r2SCAN+U run on AcNiPuO6 (P312) finished: energy separation to the next valence band of the same spin = 0.12 eV
DFT (r2SCAN) run on LaInGe (P3m1) finished: E_form = -0.74 eV/atom